First-principles data

We ran RPBE on rescaled PBEsol geometries on the [0001]-oriented step edge on the (10-10) face of Ru [P6_3/mmc, hexagonal] (unreconstructed, terrace ending in a close pair of planes, one layer high, from the vicinal (6-1-50) surface with terraces 14.8 Å wide, second lowest-energy edge termination in PBEsol, whose least coordinated atom is Ru with 5 neighbours) (remark: such dipoles came out smaller than the few measured ones) and found that its step dipole moment per repeat unit (positive when it reduces the work function) is 0.398 D.

When the open [11-2] step on the (111) surface of CoSi2 (fluorite structure, unreconstructed, terrace ending in a whole Si-Co-Si layer, one layer high, from the vicinal (375) surface with terraces 9.4 Å wide, second lowest-energy edge termination in PBEsol at midway chemical potentials, whose least coordinated atom is Si with 5 neighbours, stoichiometric) is calculated with PBEsol (remark: such dipoles came out smaller than the few measured ones), the step dipole moment per repeat unit (positive when it reduces the work function) is 0.367 D.

When the step along [1-10] on the (110) surface of NiAl [Pm-3m] (unreconstructed, one layer high, from the vicinal (2 2 -1) surface with terraces 5.7 Å wide, lowest-energy edge termination in PBEsol at midway chemical potentials, whose least coordinated atom is Al with 7 neighbours, with 0.5 more Al atoms per period than the crystal and its terraces would have) is calculated with LDA on rescaled PBEsol geometries (remark: such dipoles came out smaller than the few measured ones), the step dipole moment per repeat unit (positive when it reduces the work function) is 0.227 D.

We ran RPBE on rescaled PBEsol geometries on the [1-10]-oriented step edge on the (110) face of RuAl [Pm-3m, cubic] (unreconstructed, one layer high, from the vicinal (2 2 -1) surface with terraces 6.0 Å wide, lowest-energy edge termination in PBEsol at midway chemical potentials, whose least coordinated atom is Al with 7 neighbours, with 0.5 more Al atoms per period than the crystal and its terraces would have) (remark: such dipoles came out smaller than the few measured ones) and found that its step dipole moment per repeat unit (positive when it reduces the work function) is 0.080 D.

When the B step edge (close-packed, triangular microfacet) on the (111) face of Pb [Fm-3m, cubic] (unreconstructed, one layer high, from the vicinal (332) surface with terraces 16.1 Å wide) is calculated with LDA on rescaled PBEsol geometries (remark: rough, as it depends on the slab's thickness; such dipoles came out smaller than the few measured ones), the step dipole moment per repeat unit (positive when it reduces the work function) is 0.001 D.

We ran RPBE on rescaled PBEsol geometries on the [001]-oriented step edge on the (110) face of W [Im-3m, cubic] (unreconstructed, one layer high, from the vicinal (320) surface with terraces 11.2 Å wide) (remark: such dipoles came out smaller than the few measured ones) and found that its step dipole moment per repeat unit (positive when it reduces the work function) is 0.300 D.

We ran PBEsol on the B step (close-packed, with a triangular microfacet) on the (111) surface of Ir [Fm-3m] (unreconstructed, one layer high, from the vicinal (775) surface with terraces 14.9 Å wide) (remark: such dipoles came out smaller than the few measured ones) and found that its step dipole moment per repeat unit (positive when it reduces the work function) is 0.229 D.

We ran RPBE on rescaled PBEsol geometries on the [001]-oriented step edge on the (110) face of MoSi2 (C11b structure, unreconstructed, one layer high, from the vicinal (210) surface with terraces 6.8 Å wide) (remark: such dipoles came out smaller than the few measured ones) and found that its step dipole moment per repeat unit (positive when it reduces the work function) is -0.648 D.

When the open [11-2] step on the (111) surface of Rh [Fm-3m, cubic] (unreconstructed, one layer high, from the vicinal (132) surface with terraces 5.3 Å wide) is calculated with RPBE on rescaled PBEsol geometries (remark: such dipoles came out smaller than the few measured ones), the step dipole moment per repeat unit (positive when it reduces the work function) is 0.320 D.

When the A-B-A-B sequence of close-packed steps on the (0001)-oriented surface of Ti [P6_3/mmc, hexagonal] (unreconstructed, one layer high, from the vicinal (01-19) surface with terraces 11.3 Å wide, mean of two alternating steps) is calculated with RPBE on rescaled PBEsol geometries (remark: such dipoles came out smaller than the few measured ones), the step dipole moment per repeat unit (positive when it reduces the work function) is 0.379 D.

When the [011]-oriented step edge on the (100) face of TiN [Fm-3m, cubic] (unreconstructed, one layer high, from the vicinal (9 -1 1) surface with terraces 13.4 Å wide, lowest-energy edge termination in PBEsol at midway chemical potentials, whose least coordinated atom is N with 3 neighbours, with 0.5 more N atoms per period than the crystal and its terraces would have) is calculated with RPBE on rescaled PBEsol geometries (remark: such dipoles came out smaller than the few measured ones), the step dipole moment per repeat unit (positive when it reduces the work function) is -0.640 D.

When the B step edge (close-packed, triangular microfacet) on the (111) face of Al [Fm-3m, cubic] (unreconstructed, one layer high, from the vicinal (331) surface with terraces 5.7 Å wide) is calculated with RPBE on rescaled PBEsol geometries (remark: rough, as it depends on the slab's thickness; such dipoles came out smaller than the few measured ones), the step dipole moment per repeat unit (positive when it reduces the work function) is 0.005 D.

When the B step (close-packed, with a triangular microfacet) on the (111) surface of Cu [Fm-3m] (unreconstructed, one layer high, from the vicinal (331) surface with terraces 5.1 Å wide) is calculated with RPBE on rescaled PBEsol geometries (remark: such dipoles came out smaller than the few measured ones), the step dipole moment per repeat unit (positive when it reduces the work function) is 0.128 D.

We ran LDA on rescaled PBEsol geometries on the step along [1-10] on the (110) surface of Ta [Im-3m] (unreconstructed, one layer high, from the vicinal (9 9 -2) surface with terraces 14.8 Å wide) (remark: such dipoles came out smaller than the few measured ones) and found that its step dipole moment per repeat unit (positive when it reduces the work function) is 0.541 D.

We ran RPBE on rescaled PBEsol geometries on the step along [1-10] on the (110) surface of WSi2 (C11b structure, unreconstructed, one layer high, from the vicinal (1 1 -1) surface with terraces 7.8 Å wide, second lowest-energy edge termination in PBEsol at midway chemical potentials, whose least coordinated atom is Si with 5 neighbours, stoichiometric) (remark: such dipoles came out smaller than the few measured ones) and found that its step dipole moment per repeat unit (positive when it reduces the work function) is -0.253 D.

When the B step edge (close-packed, triangular microfacet) on the (111) face of Pt [Fm-3m, cubic] (unreconstructed, one layer high, from the vicinal (775) surface with terraces 15.2 Å wide) is calculated with PBEsol (remark: such dipoles came out smaller than the few measured ones), the step dipole moment per repeat unit (positive when it reduces the work function) is 0.152 D.

We ran RPBE on rescaled PBEsol geometries on the open [11-2] step on the (111) surface of NiSi2 (fluorite structure, unreconstructed, terrace ending in a whole Si-Ni-Si layer, one layer high, from the vicinal (021) surface with terraces 3.8 Å wide, second lowest-energy edge termination in PBEsol at midway chemical potentials, whose least coordinated atom is Ni with 4 neighbours, with 1 fewer Si atom per period than the crystal and its terraces would have) (remark: rough, as it depends on the slab's thickness; such dipoles came out smaller than the few measured ones) and found that its step dipole moment per repeat unit (positive when it reduces the work function) is 0.149 D.

When the step along [010] on the (100) surface of Mo [Im-3m] (unreconstructed, one layer high, from the vicinal (901) surface with terraces 14.1 Å wide) is calculated with RPBE on rescaled PBEsol geometries (remark: rough, as it depends on the slab's thickness; such dipoles came out smaller than the few measured ones), the step dipole moment per repeat unit (positive when it reduces the work function) is 0.000 D.

We ran RPBE on rescaled PBEsol geometries on the B step edge (close-packed, triangular microfacet) on the (111) face of Al3Sc (L12 structure, unreconstructed, one layer high, from the vicinal (221) surface with terraces 8.3 Å wide, lowest-energy edge termination in PBEsol at midway chemical potentials, whose least coordinated atom is Sc with 7 neighbours, with 0.33 more Sc atoms per period than the crystal and its terraces would have) (remark: such dipoles came out smaller than the few measured ones) and found that its step dipole moment per repeat unit (positive when it reduces the work function) is 0.533 D.